Crystal & Space group & System & lab value & Method & Remark & E_vac − EF [eV] \\
\hline
Au1 Sn2 & Fm-3m & (1 1 1)-oriented surface, 11.6 Å film & - & revPBE & - & 3.84 \\
CaGa2As2 & R-3m & (11-20) surface, 6.1 Å film & - & rev-vdW-DF2 & doubtful & 4.11 \\
As2 Ir1 La1 Ni1 & P4/nmm & (1 0 0)-oriented surface, 4.4 Å film & - & PBE & - & 3.78 \\
Ir & - & (1 1 0)-oriented surface, 4.1 Å film & work function 5.42 eV (fcc, single crystal, (110) face, field emission retarding potential) & PBEsol & - & 4.89 \\